| formula | case | theory | remark | infrared intensity (per cell, field normal to the surface) [km/mol] |
|---|---|---|---|---|
| a-SiO$_2$ with 4.1 surface OH sites per nm² | band of the Si-O stretch of O bonded to Hf and Si (mixed with the motion of the slab's own bonds; the lower in wavenumber of 2 such; one mode per cell) at the reacting site before the step O-H* + (O)2Hf(C5H5)(NMe2)* → (O)3Hf(C5H5)* + HNMe2 (earlier: HfCp(NMe2)3 binds at O-H and loses NMe2 as HNMe2, then the grafted group loses NMe2 as HNMe2 to another O-H), 1.5 nm² per periodic cell | rev-vdW-DF2 | not checked against measurements; one small patch, and a learned potential made the glass | 2.6 |
| H-terminated Si(110) (apart from the reaction site) | band of the rock of SiH3 bonded to Si (2 modes per cell) at the reacting site after the step Si2H6(g) → Si2H5* + H* (at two bonded surface atoms (bare Si and bare Si)), 1.3 nm² per periodic cell | r2SCAN+rVV10 | not checked against measurements; the product may have lower forms | 12 |
| β-Si$_3$N$_4$(0001) covered with NH$_2$ (6.0 nm⁻²) and NH (6.0 nm⁻²) | band of the Si-N stretch of NH2 bonded to Si (mixed with the motion of the slab's own bonds; 7 modes per cell) at the reacting site before the step N-H* + MoF6 → N-MoF5* + HF, 1.5 nm² per periodic cell | GGA-PBEsol | not checked against measurements; other bonds also changed, which the equation doesn't show | 74 |
| amorphous InGaZnO4 with 6.9 OH per nm² | band of the umbrella of CH3 bonded to Si (3 modes per cell) at the reacting site after the step O-H* + SiMe3(NMe2) → O-SiMe3* + HNMe2, 1.2 nm² cell | GGA-PBEsol | not checked against measurements; one small patch, and a learned potential made the glass; the product may have lower forms | 32 |
| hydroxylated monoclinic HfO2(-111), with 2.3 terminal OH and 2.3 bridging OH per nm² | band of the antisymmetric Mo-O stretch of O bonded to Hf and Mo (one mode per cell) at the reacting site after the step O-MoO2Cl* + H2O → O-MoO2(OH)* + HCl (earlier: MoO2Cl2 binds at O-H and loses Cl as HCl), 1.3 nm² cell | r2SCAN+rVV10 | not checked against measurements; the product may have lower forms | 2.1 |